Calculated properties

LDA gives a neutral Ge vacancy defect (VGe) (next to 1 Ge and 3 Si) in ordered Ge<sub>0.375</sub>Si<sub>0.625</sub> (space group Cm, #8) (32-atom supercell) a mean radial shift ⟨Δr⟩ of the defect's first neighbours (negative if inward) of -0.270 Å and a max. displacement of host atoms of 0.630 Å. rev-vdW-DF2 predicts that a neutral Sb antisite on the Ge site (SbGe) (site 2 of 2) in ScGe<sub>2</sub>SbTe<sub>5</sub> (space group P3m1, #156) (36-atom supercell) has a mean radial shift ⟨Δr⟩ of the defect's first neighbours (negative if inward) of 0.078 Å and a max. displacement of host atoms of 0.156 Å. PBE gives a neutral Ga antisite on the Ta site (GaTa) in GaTaC<sub>2</sub> (space group R3m, #160) (28-atom supercell) a mean radial shift ⟨Δr⟩ of the defect's first neighbours (negative if inward) of 0.034 Å and a max. displacement of host atoms of 0.070 Å. PBE predicts that a neutral Zn vacancy defect (VZn) in zinc-blende ZnS (32-atom supercell) has a mean radial shift ⟨Δr⟩ of the defect's first neighbours (negative if inward) of -0.032 Å and a max. displacement of host atoms of 0.054 Å. PBEsol predicts that a neutral N vacancy defect (VN) (site 3 of 4) in Ge<sub>2</sub>SiN<sub>4</sub> (space group Cc, #9) (28-atom supercell) has a mean radial shift ⟨Δr⟩ of the defect's first neighbours (negative if inward) of -0.085 Å and a max. displacement of host atoms of 0.252 Å. LDA predicts that a neutral Sn vacancy defect (VSn) in NiAs-type SnCu (32-atom supercell) has a mean radial shift ⟨Δr⟩ of the defect's first neighbours (negative if inward) of 0.049 Å and a max. displacement of host atoms of 0.082 Å. PBEsol predicts that a neutral Cu vacancy defect (VCu) in HgBa<sub>2</sub>CuO<sub>4</sub> (space group P4/mmm, #123) (32-atom supercell) has a mean radial shift ⟨Δr⟩ of the defect's first neighbours (negative if inward) of 0.135 Å and a max. displacement of host atoms of 0.135 Å. PBEsol predicts that a neutral In antisite on the P site (InP) in ordered InAs<sub>0.5</sub>P<sub>0.5</sub> (space group P-4m2, #115) (32-atom supercell) has a mean radial shift ⟨Δr⟩ of the defect's first neighbours (negative if inward) of 0.170 Å and a max. displacement of host atoms of 0.271 Å. rev-vdW-DF2 gives a neutral W vacancy defect (VW) (site 2 of 3) in ordered W<sub>0.75</sub>Mo<sub>0.25</sub>Te<sub>2</sub> (space group Pmm2, #25) (24-atom supercell) a mean radial shift ⟨Δr⟩ of the defect's first neighbours (negative if inward) of -0.078 Å and a max. displacement of host atoms of 0.266 Å. rev-vdW-DF2 gives a neutral S antisite on the Ti site (STi) in TiMoS<sub>4</sub> (space group P-6m2, #187) (24-atom supercell) a mean radial shift ⟨Δr⟩ of the defect's first neighbours (negative if inward) of -0.044 Å and a max. displacement of host atoms of 0.449 Å. r²SCAN predicts that a neutral Al vacancy defect (VAl) in MgCu2-type SrAl<sub>2</sub> (space group Fd-3m, #227) (48-atom supercell) has a mean radial shift ⟨Δr⟩ of the defect's first neighbours (negative if inward) of 0.116 Å and a max. displacement of host atoms of 0.136 Å. r²SCAN gives a neutral S vacancy in MgSn2SSe2 (space group P-3m1) (24-atom cell) a mean radial shift ⟨Δr⟩ of the defect's first neighbours (negative if inward) of -0.091 Å and a max. displacement of host atoms of 0.092 Å. PBE predicts that a neutral P vacancy defect (VP) in B<sub>6</sub>P (space group R-3m, #166) (28-atom supercell) has a mean radial shift ⟨Δr⟩ of the defect's first neighbours (negative if inward) of 0.037 Å and a max. displacement of host atoms of 0.050 Å. rev-vdW-DF2 gives a neutral I vacancy (site 2 of 2) in Ge3Br2I4 (space group P-3m1) (36-atom cell) a mean radial shift ⟨Δr⟩ of the defect's first neighbours (negative if inward) of -0.201 Å and a max. displacement of host atoms of 0.253 Å. PBE gives a neutral Ti vacancy (next to 3 C and 3 N) in Ti3CN2 (space group P-3m1) (24-atom cell) a mean radial shift ⟨Δr⟩ of the defect's first neighbours (negative if inward) of 0.069 Å and a max. displacement of host atoms of 0.096 Å. PBEsol gives a neutral Rh vacancy defect (VRh) in CuRh<sub>2</sub>Se<sub>4</sub> (space group I4<sub>1</sub>/amd, #141) (28-atom supercell) a mean radial shift ⟨Δr⟩ of the defect's first neighbours (negative if inward) of -0.042 Å and a max. displacement of host atoms of 0.210 Å. PBEsol gives a neutral Si vacancy defect (VSi) in C54 TiSi<sub>2</sub> (36-atom supercell) a mean radial shift ⟨Δr⟩ of the defect's first neighbours (negative if inward) of -0.026 Å and a max. displacement of host atoms of 0.110 Å. PBE+D3(BJ) gives a neutral Mo vacancy (next to 3 S and 3 Se) in MoWS3Se (space group P3m1) (36-atom cell) a mean radial shift ⟨Δr⟩ of the defect's first neighbours (negative if inward) of -0.030 Å and a max. displacement of host atoms of 0.141 Å. PBEsol gives a neutral Li-on-Na antisite in NaLiNb2O6 (space group R3) (40-atom cell) a mean radial shift ⟨Δr⟩ of the defect's first neighbours (negative if inward) of -0.080 Å and a max. displacement of host atoms of 0.134 Å. PBE predicts that a neutral Pt vacancy in Pt2Al3 (space group P-3m1) (30-atom cell) has a mean radial shift ⟨Δr⟩ of the defect's first neighbours (negative if inward) of -0.019 Å and a max. displacement of host atoms of 0.092 Å. PBEsol predicts that a neutral Si vacancy defect (VSi) (next to 4 Ni, 2 Pt and 4 Si) in PtNiSi<sub>2</sub> (space group P4mm, #99) (32-atom supercell) has a mean radial shift ⟨Δr⟩ of the defect's first neighbours (negative if inward) of -0.002 Å and a max. displacement of host atoms of 0.113 Å. PBE+D3(BJ) gives a neutral O vacancy defect (VO) (next to 1 As and 1 Si) in As<sub>2</sub>Si<sub>3</sub>O<sub>9</sub> (space group P6<sub>3</sub>/m, #176) (28-atom supercell) a mean radial shift ⟨Δr⟩ of the defect's first neighbours (negative if inward) of -0.309 Å and a max. displacement of host atoms of 0.403 Å. r²SCAN gives a neutral S vacancy defect (VS) in PbSnSTe (space group R3m, #160) (28-atom supercell) a mean radial shift ⟨Δr⟩ of the defect's first neighbours (negative if inward) of -0.060 Å and a max. displacement of host atoms of 0.090 Å. PBE+D3(BJ) gives a neutral Sn vacancy defect (VSn) (site 2 of 2) in ordered Hf<sub>0.5</sub>Zr<sub>0.5</sub>SnS<sub>4</sub> (space group P3m1, #156) (36-atom supercell) a mean radial shift ⟨Δr⟩ of the defect's first neighbours (negative if inward) of -0.257 Å and a max. displacement of host atoms of 1.954 Å.